When ordered Sn0.125Si0.375Ge0.5 (P-43m) is calculated with GW (G0W0 from PBEsol), the computed lowest direct band-gap energy E_dir is 0.663 eV. When ordered Sc0.75In0.25N (Cmmm) (under uniaxial strain of -1% in the [001] direction) is calculated with GW (G0W0 from PBE), the computed lowest direct band-gap energy E_dir is 1.708 eV.